1. MoF5 adsorbed on Mo(110) precovered with 10.7 H per nm², 1.12 nm² cell: r²SCAN+rVV10//rev-vdW-DF2 (remark: the same calculation in rev-vdW-DF2 missed its lab check on clean surfaces; an adsorbed state may be short-lived) surface binding energy of the adsorbate, Eb (negative if bound) -3.63 eV